DFT results

HSE06 hybrid DFT run on TiSi3O8 (C222, no. 21) finished: theoretical smallest direct gap = 5.019 eV
DFT (PBE) run on Li2AgF4 (Cmmm, no. 65) finished: lattice constant a = 6.180 Å, lattice constant b = 8.674 Å, lattice constant c = 3.306 Å, density = 3.706 g/cm³, mean distance to the nearest neighbour = 1.927 Å
DFT (PBEsol) run on sphalerite zinc selenide, uniaxial [111] strain of +2%, laterally clamped (remark: doubtful) finished: static dielectric constant = 10.6 [lab value: unstrained ZnSe (F-43m): static permittivity 9.2 (300 K)]
PBE+D3(BJ) run on W2Re2S3Se5 (P3m1, no. 156) finished: volume = 18.6 Å³/atom